| Formula | System | Functional | Remark | Result |
|---|---|---|---|---|
| bond-breaking step that turns adsorbed CH<sub>3</sub>CH<sub>2</sub>C into adsorbed CH<sub>3</sub>CHC plus hydrogen adatom on Co/Si-terminated CoSi(100) | - | RPBE//rev-vdW-DF2 | - | forward activation barrier from the adsorbed reactant 0.73 eV |
| otherwise hydrogen-covered (000-1) face of 4H-SiC with bilayer steps | reaction SiH4(g) → SiH3* + H* (dissociative adsorption; SiH3 goes to the C atom and H to the Si atom) at an atom of a step's edge and a top atom bonded to it (bare Si and bare C), lateral cell area of 2.62 nm² | transition-state theory on HSE06-D3(BJ)//r²SCAN+rVV10 | r2SCAN+rVV10 missed its lab check on barriers | log rate (base 10, s⁻¹ per free site) with the gas at 1 Torr as the initial state, at 1100 °C 3.6; log rate (base 10, s⁻¹ per free site) with the gas at 1 Torr as the initial state, at 1350 °C 3.5; log rate (base 10, s⁻¹ per free site) with the gas at 1 Torr as the initial state, at 1600 °C 3.5; log10 of the surface reaction rate constant in s⁻¹, starting from the adsorbed state, at 1100 °C 10.8; log10 of the surface reaction rate constant in s⁻¹, starting from the adsorbed state, at 1350 °C 10.9 |
| sulfur adatom on the clean RuAl (110) surface | areal density of adsorbates: 1.00 nm⁻² | r²SCAN+rVV10 | - | net Bader charge of the adsorbate -0.79 e; adsorbate-induced work-function shift, Δφ 0.12 eV; absolute net spin population of the adsorbate from Hirshfeld analysis 0.00 μB |
| hydrogenated a-SiCN containing 39 atom % H (Si<sub>36</sub>N<sub>22</sub>C<sub>28</sub>H<sub>54</sub> supercell) | one CO molecule | r²SCAN on r²SCAN+rVV10 geometries | not checked against measurements; the glass is a bond-switching model; for the intact gas, which may also react with the glass | insertion energy at the most favorable site (from the gas phase, negative when bound, median across 5 cells) -0.08 eV |
| isolated Al⁰–P⁰ atom pair | lowest-energy electronic solution found, vs. two non-interacting atoms | scalar-relativistic PBE0 | not checked against measurements | pair potential V(r) at r = 0.125 Å 9977.2 eV; pair potential V(r) at r = 0.15 Å 7339.7 eV; pair potential V(r) at r = 0.2 Å 4298.1 eV; pair potential V(r) at r = 0.25 Å 2700.8 eV; pair potential V(r) at r = 0.3 Å 1804.6 eV; pair potential V(r) at r = 0.35 Å 1276.0 eV |
| H/Si(110) at a coverage of one H on every top-layer Si atom | etch step (*Si)SiCl3 + HCl(g) → *SiH + SiCl4(g) (HCl breaking the last Si-Si back bond; once the site has reacted with 2 HCl), 1.25 nm² slab model | HSE06-D3(BJ)//r²SCAN+rVV10 | its k-points omit Γ, so the gap may be too wide | calculated band gap of the thin slab before the reaction step, including surface states 2.11 eV; highest occupied orbital energy of the initial slab on the absolute vacuum scale -6.04 eV; lowest unoccupied level of the slab relative to the vacuum level before reaction -3.93 eV |
| hexagonal wurtzite ZnO | (0001) film, equibiaxial in-plane strain +3%, uniformly polarized single domain | LDA | not checked against measurements | stiffness tensor element c<sub>11</sub> 212 GPa; stiffness tensor element c<sub>12</sub> 121 GPa; stiffness tensor element c<sub>13</sub> 110 GPa; stiffness tensor element c<sub>33</sub> 175 GPa; stiffness tensor element c<sub>44</sub> 43 GPa |
| F-transfer step from adsorbed SiF<sub>4</sub> to the Ir(111) surface, SiF<sub>4</sub>* → SiF<sub>3</sub>* + F* | - | harmonic transition-state theory on r²SCAN+rVV10//rev-vdW-DF2 | the same calculation in rev-vdW-DF2 missed its lab check on barriers | log10 k<sub>fwd</sub> (s⁻¹) at 200 °C 2.5; log10 k<sub>fwd</sub> (s⁻¹) at 300 °C 4.1; log10 k<sub>fwd</sub> (s⁻¹) at 400 °C 5.3; base-10 logarithm of the per-site reverse rate constant in s⁻¹ at 300 °C and unit coverages 7.8; reactive sticking coefficient at 300 °C (log10) -8.0 |